DFT results

(11-20) CuNi₃ surface in R-3m, #166, 7.4 Å thin film | PBEsol | work function φ: 4.54 eV